{"compound": "monoclinic Mo4 S7 Se1", "space_group": "Pm", "system": "-4.5% biaxial strain in the (001) plane, other dimensions held", "method": "HSE06@PBE", "theoretical band-gap energy [eV]": 1.25}
{"compound": "hexagonal Al1 Ga1 In2 O6", "space_group": "P-6m2", "system": "at 4 GPa", "method": "r²SCAN", "theoretical band-gap energy [eV]": 2.66}